RbBrCl2 (R-3m), I substituting for Br, 1 in 12 | r2SCAN | ΔE$_{sub}$: -0.19 eV